Calculated properties

When NbHfN2 in Pmma, No. 51 is calculated with DFT-PBE, the lattice constant a is 5.515 Å, the lattice constant b is 3.070 Å and the lattice constant c is 5.317 Å.